* otherwise H-covered Si(001)-2×1, reaction Si3H8(g) → SiH(SiH3)2* + H* (dissociative adsorption) at the two atoms of one dimer (bare Si and bare Si), 2.36 nm² cell: transition-state theory on HSE06-D3(BJ)//r2SCAN+rVV10 with a ωB97M-V cluster correction (remark: r2SCAN+rVV10 missed its lab check on barriers) log10[k(800 °C)/s⁻¹], starting from the adsorbed state 11.3, log10[k(1000 °C)/s⁻¹], starting from the adsorbed state 11.6
* otherwise H-covered Si(001)-2×1, with its top layer of Ge, reaction SiH2* → Si* + H2(g) (elimination from an adsorbed fragment; the group's H leaves with one of its own H atoms) bridging neighbouring atoms of two dimers in one row (Ge and Ge), 2.36 nm² cell: transition-state theory on rev-vdW-DF2//r2SCAN+rVV10 (remark: not checked against measurements) decadic logarithm of the kinetic constant for passing over the barrier, k in s⁻¹, at 400 °C 0.3, decadic logarithm of the kinetic constant for passing over the barrier, k in s⁻¹, at 600 °C 3.4, decadic logarithm of the kinetic constant for passing over the barrier, k in s⁻¹, at 800 °C 5.3, decadic logarithm of the kinetic constant for passing over the barrier, k in s⁻¹, at 1000 °C 6.7
* α-cristobalite SiO2(101) terminated by 4.9 non-geminal single silanol groups per nm², reaction O-H* + B(OEt)3 → O-B(OEt)2* + EtOH (first ligand exchange), 1.63 nm² cell: transition-state theory on HSE06-D3(BJ)//r2SCAN+rVV10 (remark: r2SCAN+rVV10 missed its lab check on barriers; a higher saddle may lie on the way) log10[k(100 °C)/s⁻¹], starting from the adsorbed state -1.4, log10[k(200 °C)/s⁻¹], starting from the adsorbed state 1.3, log10[k(300 °C)/s⁻¹], starting from the adsorbed state 3.1, log10[k(400 °C)/s⁻¹], starting from the adsorbed state 4.3